DFT results

* H diffusing along the Σ7 (321) grain boundary with symmetric tilt about [-111] in face-centred cubic Rh: r2SCAN (remark: this method missed its lab check) segregation energy from its most stable site in bulk Rh (negative if bound) -0.27 eV